First-principles data

Calculations on Pd2SSe [P-4m2] with PBEsol yield a ΔHf of -0.33 eV/atom.
Calculations on Ga3Al2P2Sb3 [R3m] (+1% biaxial strain in the (0001) plane, other dimensions held) with PET-OMAD-S (machine-learned potential) (remark: without LO-TO splitting) yield a highest phonon wavenumber at q = 0 (without LO–TO splitting) of 359 cm^-1.
Calculations on ordered In0.25Al0.75Sb [Pmm2] (-0.8% uniaxial strain along [100]) with r2SCAN yield a V/N of 30.6 Å^3/atom.
Calculations on Ti4Ni4In2BiSb [I-4] with r2SCAN+SOC yield a V/N of 17.4 Å^3/atom.
Calculations on Ni3Pb [P63/mmc] with MS-B86bl yield a V/N of 13.3 Å^3/atom.
Calculations on CrPt4 [I4/m] with MS0 (remark: not the ground state) yield a computed Eg of 0.00 eV.
Calculations on ScRhNiIn [F-43m] with mBEEF yield a V/N of 15.9 Å^3/atom.
With WC, we obtain for Lu3ScIn4 [I4/mmm] (remark: doubtful: it includes the strain energy of another functional's geometry) a formation energy referenced to the P4/mmm phases of ScIn and LuIn of 5.984 meV/atom.